CoCl adsorbed on the Si-terminated CoSi₂(111) surface precovered with 16.1 Si atoms/nm², in-plane cell area 1.12 nm²
functional: rev-vdW-DF2
shortest bond from adsorbate Co to surface Si: 2.11 Å
shortest bond from adsorbate Cl to surface Si: 2.31 Å
Co-Cl bond length within the adsorbate: 2.23 Å

Co(CO)2 adsorbed on Co/Si-terminated CoSi(100)
functional: rev-vdW-DF2
shortest bond from adsorbate Co to surface Si: 2.20 Å
shortest bond from adsorbate Co to surface Co: 2.44 Å
shortest bond from adsorbate C to surface Co: 1.95 Å
longest Co-C bond length within the adsorbate: 1.84 Å
longest C-O bond length within the adsorbate: 1.18 Å